## Cr3Mn3O8 (P-1)
PBE+U results
mean atomic volume: 11.4 Å^3/atom

## NbO6Pb2Sb (Pmm2, no. 25)
vdW-DF-cx results
hole effective mass (harmonic mean over directions): 1.338 m_0

## Nb2Si8TaZr (C222, no. 21), +1.2% biaxial strain in the (001) plane
DFT (r2SCAN) results
calculated band gap Eg: 0.00 eV

## O2PbSTi (P4/mmm, no. 123)
DFT (PBEsol) results
lowest optical phonon frequency at Γ (imaginary shown as negative): -291.8 cm^-1